r2SCAN+rVV10//rev-vdW-DF2 run on reaction Ru(CH2CHCH2)2(cod)* → Ru(CH2CHCH2)(CH2CHCH)(cod)* + H* on Ru(0001) precovered with 7.5 CO per nm², 1.59 nm² cell, cod: 1,5-cyclooctadiene (remark: the same calculation in rev-vdW-DF2 missed its lab check on clean surfaces' barriers; the clean surface's value is doubtful) finished: change in apparent activation energy relative to the clean surface, both measured from the gas phase = 0.22 eV
r2SCAN+rVV10//rev-vdW-DF2 run on the reaction Rh(EtCp)(cod)* → Rh(EtCp)* + cod* on Rh(111) precovered with 5.7 CO per nm², 1.57 nm² cell, cod: 1,5-cyclooctadiene (remark: the same calculation in rev-vdW-DF2 missed its lab check on clean surfaces' barriers; the barrier may be too high, as the path starts above the reactants' lowest state; DFT didn't follow the whole path; the slab's lower magnetic state isn't used; the clean surface's value is doubtful) finished: change in apparent activation energy relative to the clean surface, both measured from the gas phase = -0.71 eV
RPBE//rev-vdW-DF2 run on reaction MoHCp(CO)3* → MoH(cyclo[CCHCHCHCH])(CO)3* + H* on Mo(110) precovered with 11.4 H per nm², lateral cell area: 1.75 nm² (remark: the barrier may be far too high, as the path may not begin at the reactant's lowest pose; it binds differently on the clean surface) finished: change in apparent activation energy relative to the clean surface, both measured from the gas phase = 0.94 eV
RPBE//rev-vdW-DF2 run on the reaction Ir(EtCp)(chd)* → Ir(EtCp)* + chd* on Ir(211) precovered with 7.7 NH per nm², 1.82 nm² cell, chd: 1,3-cyclohexadiene (remark: the barrier may be too high, as the path starts above the reactants' lowest state; it binds differently on the clean surface; the clean surface's value is doubtful) finished: change in apparent activation energy relative to the clean surface, both measured from the gas phase = 4.37 eV